Calculated properties

We ran HSE06-D3(BJ)//r²SCAN+rVV10 on the etch step (*N)SiF3 + HF(g) + H2O(g) → *NH + H2O(g) + SiF4(g) (HF breaking the last Si-N back bond, with H2O as the proton's relay; once the site has reacted with 2 HF) on amorphous Si3N4 with 4.3 F and 4.3 NH per nm² (at the Si that starts bonded to F at 1.57, F at 1.57, F at 1.58 and N at 1.68 Å, whose 1.68 Å bond breaks, 1.16 nm² cell) (remark: one patch of a glass that a learned potential made; one site of one small amorphous model; the reference surface relaxed to a lower form; the surface is metastable, as it has a lower form) and found that its calculated pre-reaction bandgap of the thin slab with surface states is 5.09 eV, its pre-reaction highest occupied energy level of the slab with respect to vacuum is -7.08 eV and its position of the slab's lowest empty level prior to reaction, with the vacuum level set to zero is -1.99 eV.

When the reaction NH3 → NH2* + H* (dissociative adsorption) on clean α-quartz SiO2(0001) terminated with Si–O–Si bridges (1.44 nm² supercell) is calculated with HSE06-D3(BJ)//r²SCAN+rVV10 (remark: one edge is a state of the slab's back), the calculated pre-reaction bandgap of the thin slab with surface states included is 7.71 eV, the vacuum-aligned highest occupied eigenvalue of the initial slab is -9.71 eV and the slab ε_LUMO referenced to the vacuum level (before reaction) is -2.00 eV.